DFT results

DFT (r2SCAN) gives neutral vanadium on the Ti site in tetragonal Pd9VTi2 in P4/mmm (48-atom cell, chemical potentials of the pure elements) an E_f of 1.50 eV.
hybrid DFT (HSE06) gives a v_Pt[0] center in tetragonal AlCu2Pt in I-4m2 (32-atom cell, chemical potentials of the pure elements) (remark: doubtful: it includes the strain energy of another functional's geometry) an E_f of 2.46 eV.
DFT-LDA gives a F_i[0] center in triclinic Pb6SSe2Te3 in P1 (24-atom cell, chemical potentials of the pure elements) (remark: doubtful: it includes the strain energy of another functional's geometry) an E_f of -2.34 eV.
MACE-MPA-0 (machine-learned potential) gives an O_i[0] center in tetragonal ZnY3 in P4/mmm (32-site supercell, μ_Y at the Y-rich limit) an E_f of -6.03 eV.
r2SCAN+D3(BJ) predicts that a v_Hg[0] center in monoclinic HgNaSe in C2/m (24-atom cell, chemical potentials of the pure elements) (remark: doubtful: it includes the strain energy of another functional's geometry) has an E_f of 1.22 eV.
r2SCAN+rVV10+SOC predicts that a C_N[0] center (site 1 of 2) in trigonal Al2Zr8C3N3 in P-3m1 (48-atom cell, chemical potentials of the pure elements) (remark: doubtful: it includes the strain energy of another functional's geometry) has an E_f of 1.56 eV.
DFT (PBEsol) predicts that a neutral Mg-on-Sc antisite in MgSc2In in Fm-3m (32-atom cell, from the pure elements) has an E_f of 0.46 eV.
hybrid DFT (HSE06) gives a v_N[0] center (site 1 of 7) in monoclinic Al3InSc3N7 in Cm (42-atom cell, chemical potentials of the pure elements) (remark: doubtful: it includes the strain energy of another functional's geometry) an E_f of 3.84 eV.
optB88-vdW predicts that a Ru_Pd[0] center (5-fold site) in tetragonal RuPd3La2Ge4 in P-4m2 (30-atom cell, chemical potentials of the pure elements) (remark: doubtful: it includes the strain energy of another functional's geometry) has an E_f of 0.81 eV.
DFT (PBEsol) gives a v_Mg[0] center (site 1 of 2) in tetragonal La5Mg4Sr in P4/mmm (40-atom cell, chemical potentials of the pure elements) an E_f of 1.37 eV.
mBEEF predicts that a neutral La-on-Mg antisite in Mg2LaSi2 in I4/mmm (25-atom cell, from the pure elements) (remark: doubtful: it includes the strain energy of another functional's geometry) has an E_f of 0.79 eV.
DFT (r2SCAN) predicts that an Y_Ir[0] center (4-fold site) in cubic Ir7Y4Ge6 in Im-3m (34-atom cell, chemical potentials of the pure elements) has an E_f of 2.35 eV.
OFR2 predicts that a v_In[0] center (site 3 of 4) in orthorhombic In8P7As in Pmmm (32-atom cell, chemical potentials of the pure elements) (remark: doubtful: it includes the strain energy of another functional's geometry) has an E_f of 2.18 eV.
SevenNet-0 (machine-learned potential) gives a neutral Ga-on-Rh antisite (5-fold site) in Sr2Rh3CuGa4 in P-4m2 (30-atom cell, from the pure elements) an E_f of 0.51 eV.
PET-OMat-S (machine-learned potential) gives a neutral Ru vacancy in RuCo2NiAl4 in P4/mmm (32-atom cell, from the pure elements) an E_f of 2.04 eV.
DFT (PBEsol) gives a Pt_Sn[0] center in tetragonal SnPt6Mg in P4/mmm (32-atom cell, chemical potentials of the pure elements) an E_f of 2.20 eV.
optB88-vdW gives a v_Sb[0] center (4-fold site) in tetragonal PdRh4Sr2Sb3 in P-4m2 (30-atom cell, chemical potentials of the pure elements) (remark: doubtful: it includes the strain energy of another functional's geometry) an E_f of 1.97 eV.
PET-MAD-S 1.6 (machine-learned potential) predicts that a v_Zr[0] center (site 1 of 2) in hexagonal InZr4C2Se in P-6m2 (32-atom cell, chemical potentials of the pure elements) has an E_f of 4.28 eV.
hybrid DFT (HSE06) predicts that a Pd_Ag[0] center in tetragonal AlAgPdPt in P4mm (32-atom cell, chemical potentials of the pure elements) (remark: doubtful: it includes the strain energy of another functional's geometry) has an E_f of -0.05 eV.
PBEsol+D3 predicts that a Na_i[0] center in trigonal LaSrNaBr6 in P3 (27-atom cell, chemical potentials of the pure elements) (remark: doubtful: it includes the strain energy of another functional's geometry) has an E_f of -0.10 eV.
PET-MAD-S 1.6 (machine-learned potential) predicts that a Ru_Zr[0] center (7-fold site) in hexagonal RuZr5Sb3 in P6_3/mcm (36-atom cell, chemical potentials of the pure elements) has an E_f of 1.82 eV.
MACE-MPA-0 (machine-learned potential) predicts that a v_Zr[0] center (site 1 of 2) in triclinic Zr3Sc2CaN6 in P-1 (36-atom cell, chemical potentials of the pure elements) has an E_f of 5.05 eV.
DFT (PBEsol) predicts that a v_Sn[0] center (site 2 of 2) in orthorhombic Sn3Pb5Te8 in Cmmm (32-atom cell, chemical potentials of the pure elements) has an E_f of 1.49 eV.
SOGGA predicts that a C_i[0] center in rhombohedral Sc8C3O in R-3m (48-atom cell, chemical potentials of the pure elements) (remark: doubtful: it includes the strain energy of another functional's geometry) has an E_f of -1.30 eV.